Compound; System; Theory; Remark; Net Pt growth per cycle (100 °C) [atoms/nm²]; Net Pt growth per cycle (200 °C) [atoms/nm²]; Net Pt growth per cycle (300 °C) [atoms/nm²]; Net Pt growth per cycle (400 °C) [atoms/nm²]
thermal ALD of Pt on Pt(111) from Pt(CH3)2(cod), then H2; doses: 10 Pa for 2 s then 100 Pa for 10 s, with 5 s purges, cod: 1,5-cyclooctadiene; a mean-field microkinetic model on RPBE//rev-vdW-DF2 (worse than guessing on published processes); "this model missed its lab check; the precursor already loosens a ligand as it lands; the model has no sink for the precursor's carbon, so any that stays limits growth; no growth of Pt; that may be false, as this functional puts deposition too far uphill"; 0.00; 0.00; 0.00; 0.00